Sr-Pt compound SrPt3 in #12, Ag(Pt) defect (site 2 of 3), 1 in every 27 substituted; DFT-PBEsol; density of states within about 0.4 eV of the Fermi level 0.563 states/eV per atom
potassium lanthanum iron oxide KLaFe2O6 in #123, neutral V(La) defect, 40 atoms per supercell; DFT-r2SCAN; density of states within about 0.4 eV of the Fermi level 0.255 states/eV per atom; spin polarisation near the Fermi level -10.34 %; largest spin moment on one atom 3.144 μB
lanthanum aluminum germanide La8Al2Ge in #12; DFT-HSE06; density of states within about 0.4 eV of the Fermi level 0.794 states/eV per atom
CsCl-type CoSi in Pm-3m; DFT-PBEsol; density of states within about 0.4 eV of the Fermi level 0.690 states/eV per atom; spin polarisation near the Fermi level -36.47 %; largest spin moment on one atom 0.502 μB
WAlO4 in Cmmm; WC; density of states within about 0.4 eV of the Fermi level 0.203 states/eV per atom
titanium nitride Ti4N in #65, neutral V(Ti) defect (14-fold site), 30 atoms per supercell; DFT (LDA); density of states within about 0.4 eV of the Fermi level 1.017 states/eV per atom
strontium rhodium palladium phosphide SrRhPdP2 in #119; DFT-PBEsol; density of states within about 0.4 eV of the Fermi level 0.597 states/eV per atom
copper rhodium selenide CuRh2Se4 in #141, Pt(Rh) defect, 1 in every 8 substituted; DFT-PBEsol; density of states within about 0.4 eV of the Fermi level 0.417 states/eV per atom
zirconium iridium antimonide ZrIrSb in #111; HSE12s+SOC; density of states within about 0.4 eV of the Fermi level 0.137 states/eV per atom
silver tin indium telluride AgSn2InTe4 in #10, neutral Ag(i) defect, 32 atoms per supercell; DFT-HSE06; density of states within about 0.4 eV of the Fermi level 0.305 states/eV per atom
alpha-LiBi, Sb(Bi) defect, 1 in every 16 substituted; DFT-PBEsol; density of states within about 0.4 eV of the Fermi level 0.330 states/eV per atom
Cu-Zn compound Cu4Zn3 in #148, Cd(Zn) defect, 1 in every 12 substituted; DFT-r2SCAN; density of states within about 0.4 eV of the Fermi level 0.265 states/eV per atom